First-principles data

[vdW-DF-cx] TaW2 (C2/m), (001) surface, 6.1 Å film (remark: doubtful: it includes the strain energy of another functional's geometry): surface energy per unit area = 4.01 J m-2
[DFT-r2SCAN] Au₂Bi₃ (0001) surface (P6₃/mmc, no. 194), film thickness 13.3 Å: surface energy per unit area = 0.47 J m-2
[DFT-r2SCAN] MgPdAu₆ (1 0 0) surface (I4/mmm, no. 139), film thickness 10.0 Å: surface energy per unit area = 1.19 J m-2
[MACE-MPA-0 (machine-learned potential)] BaScAu (1 0 0) surface (P4/nmm, no. 129), film thickness 14.5 Å: surface energy per unit area = 0.54 J m-2
[DFT (LDA)] Mn₃Co₂ (0 0 1) surface (C2/c, no. 15), film thickness 8.7 Å (remark: doubtful: it includes the strain energy of another functional's geometry): surface energy per unit area = 4.72 J m-2
[PET-OMat-S (machine-learned potential)] HfZr2SiC4 (P3m1), (11-20) surface, 8.6 Å film: surface energy per unit area = 1.24 J m-2
[DFT-PBEsol] ordered HgSe₀.₅Te₀.₅ (1 1 0) surface (I-42d, no. 122), film thickness 6.7 Å: surface energy per unit area = 0.22 J m-2
[PET-OMat-S (machine-learned potential)] ordered Ge₀.₅Si₀.₅O₂ (0 1 0) surface (Cmmm, no. 65), film thickness 6.1 Å: surface energy per unit area = 0.69 J m-2
[DFT (LDA)] Zr₈Au (1 0 0) surface (I4/mmm, no. 139), film thickness 9.6 Å (remark: doubtful: it includes the strain energy of another functional's geometry): surface energy per unit area = 2.13 J m-2
[vdW-DF2] Sc5Ir4In (P4/mmm), (110) surface, 8.8 Å film (remark: doubtful: it includes the strain energy of another functional's geometry): surface energy per unit area = 1.28 J m-2
[DFT-r2SCAN] MnBSi (P21/m), (010) surface, 4.3 Å film (remark: doubtful): surface energy per unit area = 2.10 J m-2
[DFT-r2SCAN] PdPS (0 0 1) surface (P2₁3, no. 198), film thickness 8.7 Å (remark: doubtful: it includes the strain energy of another functional's geometry): surface energy per unit area = 0.45 J m-2
[DFT-r2SCAN] Fr2NaAsBr6 (Fm-3m), (110) surface, 11.7 Å film: surface energy per unit area = 0.17 J m-2
[DFT-HSE06] Sc5NiAg4 (P4/mmm), (110) surface, 6.9 Å film (remark: doubtful: it includes the strain energy of another functional's geometry): surface energy per unit area = 1.22 J m-2
[r2SCAN+SOC] Pd₅Ag (1 0 1) surface (P4/mmm, no. 123), film thickness 10.7 Å (remark: doubtful: it includes the strain energy of another functional's geometry): surface energy per unit area = 1.60 J m-2
[DFT-PBEsol] CuInS2 (Pna21), (010) surface, 7.7 Å film: surface energy per unit area = 0.48 J m-2
[EAM (force field)] Ag₇Cu₂ (1 0 0) surface (C2/m, no. 12), film thickness 4.3 Å: surface energy per unit area = 1.05 J m-2
[DFT-PBEsol] half-Heusler HfRhAs (1 1 0) surface, film thickness 6.4 Å: surface energy per unit area = 1.93 J m-2
[DFT-PBEsol] Ti₂Pd₂GaSb (1 1 0) surface (I-42d, no. 122), film thickness 4.3 Å: surface energy per unit area = 1.65 J m-2
[r2SCAN+SOC] Y₃PtPd₂In₃ (10-10) surface (P-62m, no. 189), film thickness 19.7 Å (remark: doubtful: it includes the strain energy of another functional's geometry): surface energy per unit area = 1.35 J m-2
[DFT-PBEsol] U₂Co₂Al (1 0 0) surface (P4/mbm, no. 127), film thickness 7.0 Å: surface energy per unit area = 2.37 J m-2
[DFT-HSE06] ZrTiPt₂Si₂ (0 1 0) surface (Pmc2₁, no. 26), film thickness 14.9 Å (remark: doubtful: it includes the strain energy of another functional's geometry): surface energy per unit area = 2.54 J m-2
[r2SCAN+SOC] Ag₄Zn₂Ga₅ (1 1 0) surface (C2/m, no. 12), film thickness 8.7 Å (remark: doubtful: it includes the strain energy of another functional's geometry): surface energy per unit area = 0.66 J m-2
[DFT-PBEsol] TiMnIrZn (1 1 0) surface (F-43m, no. 216), film thickness 8.5 Å: surface energy per unit area = 2.05 J m-2
[PET-MAD-S 1.6 (machine-learned potential)] La2Cu2GeSn (P-6m2), (11-20) surface, 8.8 Å film: surface energy per unit area = 1.25 J m-2
[DFT-r2SCAN] Pt4Pd5Zn4 (I4/m), (110) surface, 13.7 Å film: surface energy per unit area = 1.81 J m-2
[r2SCAN+rVV10] Ta₃Ru₄Al (11-20) surface (R-3m, no. 166), film thickness 8.7 Å (remark: doubtful: it includes the strain energy of another functional's geometry): surface energy per unit area = 2.67 J m-2
[DFT-r2SCAN] BaNiGa2 (R-3m), (10-10) surface, 3.6 Å film: surface energy per unit area = 1.04 J m-2
[DFT-PBEsol] Sr₂FeNbO₆ (0 1 0) surface (P2₁/c, no. 14), film thickness 8.3 Å (remark: not the ground state; doubtful): surface energy per unit area = 1.04 J m-2
[rev-vdW-DF2] CsIBr₂ (11-20) surface (R-3m, no. 166), film thickness 6.4 Å (remark: doubtful: it includes the strain energy of another functional's geometry): surface energy per unit area = 0.14 J m-2
[DFT-PBEsol] Np₂Pt₂In (1 0 0) surface (P4/mbm, no. 127), film thickness 11.4 Å: surface energy per unit area = 1.65 J m-2
[HISS] La₂WMoC₃ (0 1 0) surface (Cm, no. 8), film thickness 3.4 Å (remark: doubtful: it includes the strain energy of another functional's geometry): surface energy per unit area = 1.53 J m-2